Co3SiGe in Cm
functional: MACE-MPA-0 (machine-learned potential)
V/N: 12.2 A^3/atom

La8As4Sb3P in I4/mmm
functional: r2SCAN
V/N: 31.6 A^3/atom

La2RhSe in R-3m
functional: r2SCAN
V/N: 27.8 A^3/atom

CuAu-ordered Ga2AsSb
functional: PET-MAD-S 1.6 (machine-learned potential)
V/N: 25.8 A^3/atom

Fe-Pt-Cu compound FePtCu3 in Cm
functional: MACE-MPA-0 (machine-learned potential)
V/N: 13.1 A^3/atom

Mo-Cr-Rh compound MoCr3Rh4 in I4/mmm
functional: PBEsol
remark: not the ground state
V/N: 12.9 A^3/atom

hafnium iridium boride Hf2Ir6B in Fm-3m
functional: PBEsol
V/N: 14.3 A^3/atom

scandium carbide Sc2C in P-3m1
functional: PBEsol
V/N: 17.6 A^3/atom

Mn-Co-Ni compound MnCo3Ni3 in P63/m
functional: PBEsol
V/N: 10.6 A^3/atom

Sr2Mg5Ag5 in Pmmm
functional: PBEsol
V/N: 22.8 A^3/atom

GeSeO in P31
functional: PBEsol
V/N: 20.7 A^3/atom

Sn2Se3 in Pnma
functional: PBEsol
V/N: 25.7 A^3/atom

calcium ruthenium cobalt arsenide CaRuCoAs2 in I-4m2
functional: PBEsol
V/N: 16.9 A^3/atom

Fe-Co-Pd compound Fe5Co3Pd2 in P4/mmm
functional: PBEsol
V/N: 11.9 A^3/atom

LaCrCl3F3 in Fmm2
functional: r2SCAN
V/N: 25.0 A^3/atom

Ta-Ag-Pt compound TaAg3Pt5 in Imm2
functional: PET-OMAD-S (machine-learned potential)
V/N: 15.6 A^3/atom